{"formula": "Ag2GeTe2S", "sg": "Cmc21, orthorhombic", "xc": "r2SCAN+rVV10", "B0 [GPa]": 49}